Simulation summary

With DFT-PBEsol, we obtain for BaInGaTe4 (No. 111) a lowest optical-branch frequency at the BZ center (negative for an imaginary mode) of 28.32 cm⁻¹.

Calculations on AlGaP2O8 (No. 5) with DFT-r2SCAN yield a lowest optical-branch frequency at the BZ center (negative for an imaginary mode) of 57.26 cm⁻¹.